Simulation summary

trigonal AlGaNP in P3m1, (11$\bar{2}$0) slab, 3.5 Å film by DFT (LDA) -> ionization energy 5.77 eV
CrSBr in Pmmn, sheet, 1 layer by DFT (LDA) -> ionization energy 5.98 eV
Si$_{3}$N$_{4}$ (trisilicon tetranitride), slab cut parallel to the (0001) plane, about 7 Å thick, with Sb for the outermost N by DFT (LDA) -> ionization energy 5.42 eV
rhombohedral ordered Cd$_{0.5}$Hg$_{0.5}$S$_{0.5}$Se$_{0.5}$ in R3m, (11$\bar{2}$0) slab, 8.5 Å film by HSEsol -> ionization energy 6.24 eV
rhombohedral GaTlZnO$_{4}$ in R3m, (11$\bar{2}$0) slab, 5.1 Å film by DFT-PBEsol -> ionization energy 5.88 eV
CdZnS2, (11-20) film, about 8 Å thick (on the ordered crystal's own axes) by DFT-PBEsol -> ionization energy 6.13 eV
HgZnS2 in R3m, (11-20) surface, 7.9 Å film by DFT-PBEsol -> ionization energy 5.89 eV
CaHF in F-43m, (110) surface, 5.7 Å film by PBE+D3(BJ) -> ionization energy 4.71 eV
ordered Hf$_{0.75}$Zr$_{0.25}$S$_{0.5}$SeTe$_{0.5}$, 2D form by DFT-r2SCAN -> ionization energy 5.31 eV
trigonal GeSSe in P3m1, 2D form, 1 layer by revPBE+D3(BJ) (remark: doubtful) -> ionization energy 6.09 eV
cubic CaSO$_{4}$ (anhydrous calcium sulfate) in F$\bar{4}$3m, (110) slab, 6.0 Å film by PBE0@PBE -> ionization energy 9.17 eV
monoclinic HgZn$_{2}$Mg$_{3}$O$_{6}$ in C2, (100) slab, 9.8 Å film by r2SCAN+SOC -> ionization energy 6.10 eV
orthorhombic ordered Si$_{1.5}$Ge$_{0.5}$C in C222$_{1}$, (110) slab, 9.1 Å film by HSE03 -> ionization energy 4.88 eV
orthorhombic ordered Si$_{0.5}$Ge$_{0.5}$ in Ama2, (010) slab, 22.2 Å film, hydrogen-capped by SCAN -> ionization energy 4.69 eV
tetragonal CaC$_{2}$ (calcium dicarbide) in I4/mmm, (001) slab, 9.5 Å film by DFT-HSE06 -> ionization energy 7.01 eV
tetragonal YTeF in P4/nmm, (100) slab, 12.2 Å film by DFT (LDA) -> ionization energy 4.85 eV
orthorhombic Al$_{3}$PAs$_{2}$ in Imm2, (010) slab, 12.0 Å film by DFT-PBE -> ionization energy 5.41 eV
orthorhombic NaSi$_{2}$N$_{3}$ in Cmc2$_{1}$, (110) slab, 14.3 Å film by DFT-PBEsol -> ionization energy 4.46 eV
tetragonal ordered Sc$_{0.6}$Al$_{0.4}$N in I4/mmm, (110) slab, 6.5 Å film by DFT-PBEsol -> ionization energy 3.65 eV
Ge (germanium), (111) slab, 10.0 Å film, hydrogen-capped by DFT-PBEsol -> ionization energy 4.51 eV
B1 sodium fluoride, (001) slab, 6.9 Å film by SCAN -> ionization energy 7.21 eV
rhombohedral GaInS$_{3}$ in R3c, (11$\bar{2}$0) slab, 12.7 Å film by DFT-PBEsol (remark: doubtful: the cells may differ in a second way, such as a distortion that only some of them made, so their differences needn't come from the stated change) -> ionization energy 6.60 eV
monoclinic ordered In$_{0.2}$Ga$_{0.8}$P$_{0.2}$Sb$_{0.8}$ in Cm, (010) slab, 4.3 Å film by PBEsol+D3(BJ) -> ionization energy 4.86 eV
PbSbAsO6 in P312, (11-20) surface, 5.2 Å film by DFT-PBE -> ionization energy 6.71 eV